Calculated properties

optB88-vdW//rev-vdW-DF2 run on the reaction PH* → H* + P* on Al/Cu-terminated η2-CuAl(001) (axes b < c < a) (remark: the same calculation in rev-vdW-DF2 missed its lab check) finished: activation barrier from the adsorbed reactant = 0.51 eV
DFT-HSE06 run on anatase titanium dioxide (I4_1/amd, no. 141), vanadium-on-Ti substitution, charge -1, spin 1, about C2v symmetry, nucleus: O with 2 Ti at 1.88 to 1.89 Å and 1 V at 2.07 Å, 2.07 Å from the atom with the most spin finished: principal ¹⁷O hyperfine value (smallest in size) = -1.42 MHz, principal ¹⁷O hyperfine value (middle in size) = 2.48 MHz, principal ¹⁷O hyperfine value (largest in size) = 2.95 MHz, core-polarization part of the isotropic ¹⁷O hyperfine coupling = -0.01 MHz
binary-encounter-Bethe (BEB) theory on G0W0 levels//ωB97X-D3(BJ) run on gaseous As(vinyl), name: vinylarsenic (remark: this method missed its lab check) finished: peak total electron-impact ionization cross section = 9.56 Å²
r2SCAN on HSE06 geometries run on zircon-type hafnium silicate, Si-N pair (SiHf–NO), charge -2, spin 1/2, about C1 symmetry, nucleus: Si with 1 N at 1.68 Å and 2 O at 1.77 to 1.79 Å, part of the defect and with the most spin finished: net spin on the atom (in its Voronoi cell) = 0.627 electrons
DD-PBE0 on HSE06 geometries run on zinc-blende Si0.5Ge0.5, vanadium interstitial defect, an ordered alloy, charge 0, spin 1/2, about C3v symmetry, nucleus: Ge with 4 Si at 2.38 to 2.40 Å, 4.91 Å from the atom with the most spin (remark: the ground state is unsure) finished: net spin on the atom (in its Voronoi cell) = 0.025 electrons
r2SCAN+rVV10 run on polar orthorhombic (Pca21) Hf0.25Zr0.75O2 with Al on 6.25% of the cation sites and compensating vacancies on 1.56% of the O sites, σ = 0, single SQS configuration, Zr23Hf7Al2O63 (remark: not checked against measurements) finished: mean optical permittivity = 4.87
rev-vdW-DF2//r2SCAN+rVV10 run on hydroxylated alpha-Al2O3(0001) (5.1 terminal and 5.1 bridging OH per nm²), reaction O-H* + ZrCp(NMe2)3 → O-Zr(C5H5)(NMe2)2* + HNMe2 (first ligand exchange), A = 1.37 nm² per surface cell (remark: not checked against measurements) finished: adsorption energy before reaction (negative if bound) = -1.35 eV, reaction energy (from the separated reactants to the separated products, at the best site found) = -1.60 eV
DFT-r2SCAN run on a-In–Ga–Zn–O with cation ratio In:Ga:Zn = 3:2:1, In atom (bonded to 5 O; 3.64 Å from the defect) at interstitial H (charge -1; as H on metal; nearest metals In at 1.8 Å, Ga at 2.5 Å, Zn at 2.7 Å, In at 3.0 Å and Ga at 3.1 Å) (remark: not checked against measurements; a learned potential made the glass; usually not the lowest form at this charge; without the cell's charged background, about 0.2 eV higher per unit of positive charge; with the core hole its sign may differ) finished: initial-state In 1s binding-energy shift (relative to its element's mean in the defect-free film) = 0.40 eV, initial-state In 1s binding-energy shift (relative to the same atom without the defect) = -0.12 eV
r2SCAN ΔSCF on r2SCAN+rVV10 geometries run on amorphous HfO2 with 6.7 OH per nm², Ta atom (bonded to 5 F, and to 2 O of the surface) of intact adsorbed TaF5, coverage 0.84 per nm² (remark: not checked against measurements; one small patch, and a learned potential made the glass; less sure, as electrons probably drifted into a level that the hole pulls down; less sure for a transition metal in a compound) finished: core-level Ta 4f7/2 binding-energy shift (relative to Ta bonded to 5 F in gaseous TaF5) = -3.30 eV, final-state (screening) part of the Ta 4f7/2 shift (relative to Ta bonded to 5 F in gaseous TaF5) = -1.92 eV
LAK on r2SCAN geometries run on a-InGaO (In:Ga = 1:5), Ga atom (bonded to 4 O; 3.16 Å from the defect) at an O vacancy holding two H (charge +2; as one H on metal and a hydroxyl; the missing O was bonded to 1 In and 2 Ga; nearest metals Ga at 1.8 Å, Ga at 1.9 Å, In at 2.5 Å, Ga at 3.2 Å and Ga at 3.6 Å) (remark: such values missed their lab check; a learned potential made the glass) finished: quadrupole coupling C_Q of ⁷¹Ga = -19.5 MHz
DFT-PBEsol run on F at the symmetric [1-210] tilt grain boundary with (20-21) boundary plane in hcp Ru, 1 solute atom per 0.72 nm² (remark: only its sign in r2SCAN was checked against measurements) finished: Rice-Wang change in the work of separation per solute atom (negative if embrittling) (solute left where the cleavage finds it) = -2.97 eV
ωB97X-D3(BJ) run on gas-phase silylation Ti(CH3)2Cp2 + SiH4 → Ti(SiH3)(CH3)Cp2 + CH4 finished: Ti-C distance (reacting bond in the first reactant) = 2.14 Å, Ti-C Mayer bond order (reacting bond in the first reactant) = 1.11, Hirshfeld charge on the Ti in the first reactant = 0.34 e, H-Si distance (reacting bond in the second reactant) = 1.48 Å, H-Si Mayer bond order (reacting bond in the second reactant) = 0.96